1. Pca2₁ Hf$_{0.5}$Zr$_{0.5}$O$_2$ with 3.12% Sr on cation sites, compensated by vacancies on 1.56% of O sites, (111) film, biaxial strain ε = -1%, one quasi-random cation arrangement in a Zr$_{16}$Hf$_{15}$SrO$_{63}$ cell: r2SCAN+rVV10 d$_{mean}$(Sr), bond length 2.433 Å
2. 8-formula-unit SrTiO$_3$ perovskite supercell with 4 Ca substituted for Sr, one special quasirandom structure, (111) epitaxial film, biaxial misfit strain -2%, P1: r2SCAN+rVV10 (remark: not checked against measurements) average bond length at the Sr sites 2.639 Å, smallest nearest-neighbor distance around Sr 2.462 Å, effective coordination number of Sr 10.1, maximum atomic displacement of Sr relative to its ideal position 0.11 Å, average bond length at the Ca sites 2.517 Å, smallest nearest-neighbor distance around Ca 2.344 Å